[r2SCAN on HSE06 geometries] zinc-blende gallium monoarsenide, Vac(Ga)-Se(As) complex, charge 0, spin 1, about Cs symmetry, nucleus: As with 4 Ga at 2.45 to 2.47 Å, 4.08 Å from the atom with the most spin, mean of 2 alike (remark: the ground state is unsure): C_Q(⁷⁵As) = 13.7 MHz, Voronoi spin population of the atom = 0.047 electrons
[DD-PBE0 on HSE06 geometries] 4H-carborundum [P6_3mc], Mg(Si)-As(Si) complex, 4H polytype, charge +1, spin 1, on the hexagonal site of Si and the quasi-cubic site of Si, about Cs symmetry, nucleus: As with 4 C at 1.87 to 1.94 Å, part of the defect, 5.0 Å from the atom with the most spin: C_Q(⁷⁵As) = -34.0 MHz, Voronoi spin population of the atom = 0.001 electrons